When the (001) surface of Pt4 Rh5 in I4/mmm, #139 (5.8 Å film) is calculated with PET-OMat-S (machine-learned potential), the surface energy per unit area is 2.21 J m⁻².